Computed values

At the DFT-PBEsol level, orthorhombic ordered EuZn₂Si₀.₅Ge₁.₅ (space group #38) shows a density of states within about 0.4 eV of the Fermi level of 0.785 states/eV per atom, a spin polarisation near the Fermi level of 60.83 %, a highest zone-centre vibration of the computed cell of 349.7 cm⁻¹ and a largest spin moment on one atom of 6.796 μB.
At the DFT-r2SCAN level, rhombohedral Eu₂Ir₃Pt (space group #166) shows a density of states within about 0.4 eV of the Fermi level of 2.215 states/eV per atom, a spin polarisation near the Fermi level of 80.44 %, a largest spin moment on one atom of 6.421 μB and an energy of mixing from EuPt2 and EuIr2 in the Fd-3m structure of 3.731 meV/atom.
According to DFT-r2SCAN, the point defect W_Cr in A-site-ordered perovskite YCr₄Cu₃O₁₂ (1 in 8) (remark: doubtful) has a density of states within about 0.4 eV of the Fermi level of 0.234 states/eV per atom, a spin polarisation near the Fermi level of 87.78 %, a net spin moment of the cell of 12 μB and a largest spin moment on one atom of 2.298 μB.
At the DFT-HSE06 level, Cs2WClBr5 (space group I4mm) (remark: doubtful: it relaxed to a cell whose proportions differ from the given one's by over 8%) shows a density of states within about 0.4 eV of the Fermi level of 0.178 states/eV per atom.